According to DFT (PBEsol), La6Sb3Se2S (space group C2/m) (-3% uniaxial strain along [010]) has an electronic DOS in a window of about ±0.4 eV centered on the Fermi energy of 0.443 states/eV per atom, a strain-induced change in total energy of 15.67 meV atom⁻¹ and a uniaxial normal stress (compression negative) of -5.884 GPa.
According to DFT (r2SCAN), Co4Si (space group I4/m, tetragonal) has an electronic DOS in a window of about ±0.4 eV centered on the Fermi energy of 0.774 states/eV per atom, a spin polarization near the Fermi level of -56.65 % and a max. atomic spin moment m_s of 1.682 μ_B.
At the DFT (LDA) level, AgInSe2 (space group C2/m) shows an electronic DOS in a window of about ±0.4 eV centered on the Fermi energy of 0.360 states/eV per atom.
At the hybrid DFT (HSE06) level, RhPtNi2Cu4 (space group Fmm2, orthorhombic) shows an electronic DOS in a window of about ±0.4 eV centered on the Fermi energy of 0.382 states/eV per atom, a spin polarization near the Fermi level of -32.04 %, a max. atomic spin moment m_s of 1.085 μ_B and a ΔE_mix vs. Pmm2 PtNiCu2 and Pmm2 RhNiCu2 of 7.592 meV atom⁻¹.
At the DFT (r2SCAN) level, PtBiS (space group P213, cubic) shows an electronic DOS in a window of about ±0.4 eV centered on the Fermi energy of 0.424 states/eV per atom, a Hill-averaged shear modulus G_H of 36.35 GPa, a Hill-averaged Young's modulus of 97.76 GPa, a C11 of 163.2 GPa, a C12 of 75.93 GPa and a C44 of 32.17 GPa.
At the MS-PBEl level, Zr2Zn (space group C2/m, monoclinic) shows an electronic DOS in a window of about ±0.4 eV centered on the Fermi energy of 0.880 states/eV per atom.
According to DFT (PBEsol), In6N3PAs2 (space group P31m, trigonal) has an electronic DOS in a window of about ±0.4 eV centered on the Fermi energy of 0.155 states/eV per atom.
According to r²SCAN+SOC, Ta2TiCo9 (space group P-3m1) has an electronic DOS in a window of about ±0.4 eV centered on the Fermi energy of 0.896 states/eV per atom.